Computed values

We ran HSE06 on Nb3TiC2P2 [P3m1, trigonal] and found that its density of electronic states g(E) within roughly 0.2 eV on either side of the Fermi level is 0.223 states/eV per atom. We ran LDA on GaCuSTe [P-3m1, trigonal] and found that its lowest Γ-point phonon frequency excluding acoustic modes (imaginary reported as negative) is 12.66 cm⁻¹.